Simulation summary

Q: What does DFT-r2SCAN give for Ba2SrCu6Al3 (C2/m)?
A: The energy of formation is -0.23 eV per atom.

Task: estimate the PET-MAD-S 1.6 (machine-learned potential) result for ordered Mg0.5Hg0.5S (P3m1, #156).
Answer: lowest optical phonon at the zone centre (negative if imaginary) 24.74 cm⁻¹

Q: What does vdW-DF give for Mg2SeS (P3m1) (2 + 2 superlattice)?
A: The calculated band gap is 3.17 eV.

Task: estimate the DFT-r2SCAN result for Mg2Au4Se5S3 (P1).
Answer: calculated band gap 0.58 eV